Simulation summary

Ni<sub>2</sub>PAs [P3m1] by PBEsol -> N(E) within ~0.4 eV of E<sub>F</sub> 0.538 states/eV per atom
Ba<sub>3</sub>Ca [P6<sub>3</sub>/mmc] by PBE+D4 -> N(E) within ~0.4 eV of E<sub>F</sub> 1.550 states/eV per atom
HfScSiGe [Pmn2<sub>1</sub>] by LDA -> N(E) within ~0.4 eV of E<sub>F</sub> 0.473 states/eV per atom
Hf<sub>3</sub>ZrN<sub>4</sub> [Pm-3m] by TPSS -> N(E) within ~0.4 eV of E<sub>F</sub> 0.276 states/eV per atom
CaBe2Ge2-type LaNi<sub>2</sub>As<sub>2</sub>, substitutional silicon impurity at the arsenic site (SiAs) (5-fold site), with 12.5% silicon by PBE -> N(E) within ~0.4 eV of E<sub>F</sub> 0.520 states/eV per atom
Zr<sub>2</sub>CS MAX phase by LDA+SOC (remark: doubtful: the average over energy may be far from the value at the Fermi level itself, and can even change the other way) -> N(E) within ~0.4 eV of E<sub>F</sub> 0.240 states/eV per atom
Ti<sub>3</sub>VSi<sub>4</sub> [Pmmm], substitutional manganese impurity at the titanium site (Mn<sub>Ti</sub>) (site 2 of 3), with 16.7% manganese by r2SCAN -> N(E) within ~0.4 eV of E<sub>F</sub> 0.597 states/eV per atom, spin polarisation near the Fermi level 5.21 %, largest on-site spin moment 2.905 μ_B
NbMo<sub>3</sub>S<sub>8</sub> [Pmm2] by revTPSS -> N(E) within ~0.4 eV of E<sub>F</sub> 0.235 states/eV per atom
TaSe2 [P63/mmc], Te substituting for Se, 1 in 16 by LDA (remark: doubtful) -> N(E) within ~0.4 eV of E<sub>F</sub> 0.660 states/eV per atom
Si2CGe [Pmn21], In substituting for Si (3-fold site), 25% In by LDA (remark: doubtful) -> N(E) within ~0.4 eV of E<sub>F</sub> 0.094 states/eV per atom
MnFeAs [P-62m] by r2SCAN -> N(E) within ~0.4 eV of E<sub>F</sub> 0.420 states/eV per atom, spin polarisation near the Fermi level 12.76 %, largest on-site spin moment 3.486 μ_B [experiment: MnFeAs (Cu2Sb type, P4/nmm): ordered moment 3.6 μB (for Mn, M(II) site, mainly Mn)]
WMoAl<sub>10</sub> [P312], substitutional zinc impurity at the aluminum site (ZnAl) (site 2 of 5), sublattice concentration 1/30 by PBEsol -> N(E) within ~0.4 eV of E<sub>F</sub> 0.206 states/eV per atom
TaNbN [P31m], S substituting for N (site 1 of 2), 1 in 9 by PBEsol -> N(E) within ~0.4 eV of E<sub>F</sub> 0.462 states/eV per atom
TiTaO<sub>4</sub> [I4<sub>1</sub>md], substitutional manganese impurity at the titanium site (MnTi), with 25% manganese by PBE (remark: doubtful) -> N(E) within ~0.4 eV of E<sub>F</sub> 0.293 states/eV per atom, spin polarisation near the Fermi level 56.56 %
Ga<sub>4</sub>AlN<sub>4</sub>P [R3m] by PBEsol -> N(E) within ~0.4 eV of E<sub>F</sub> 0.083 states/eV per atom
MoB2 [P63/mmc], C substituting for B (site 2 of 3), 1 in 32 by PBE -> N(E) within ~0.4 eV of E<sub>F</sub> 0.293 states/eV per atom